Calculated properties

Q: What does r2SCAN give for ZnAlF5·2H2O [No. 74]?
A: The elastic constant (C44) is 41.1 GPa, the elastic constant (C55) is 43.3 GPa and the elastic constant (C66) is 45.9 GPa.

Q: What does r2SCAN give for Sr3ScSn2O9 [P-3m1]?
A: The elastic constant (C11) is 258 GPa, the elastic constant (C12) is 93.6 GPa, the elastic constant (C13) is 107 GPa, the elastic constant (C33) is 248 GPa, the elastic constant (C44) is 97.0 GPa and the elastic constant (C14) is -19.2 GPa.

Q: What does r2SCAN give for AgBiTeO6 [No. 163]?
A: The field gradient Vzz (Ag) is -1.98 ×10²¹ V/m², the field gradient's asymmetry (Ag) is 0.00, the field gradient Vzz (Bi) is 20.2 ×10²¹ V/m², the field gradient's asymmetry (Bi) is 0.00, the quadrupole coupling size (Bi) is 206 MHz and the highest NQR line (Bi) is 34.4 MHz.

Task: estimate the r2SCAN+U result for Cs2Ce3Br8 [No. 2].
Answer: mean electron effective mass 4.00 electron masses

Q: What does r2SCAN give for SrLaY2Fe [No. 123]?
A: The volume is 34.1 Å³ per atom.

Task: estimate the r2SCAN result for ScTi6Sn4 [R-3m].
Answer: formation energy -0.46 eV per atom

Q: What does r2SCAN give for CuTh2(PO4)3 [No. 15]?
A: The quadrupole coupling size (Th) is 2277 MHz and the highest NQR line (Th) is 674 MHz.

Q: What does HSE06 give for Rb4InNp3S8 [No. 166]?
A: The calculated band gap is 0.28 eV.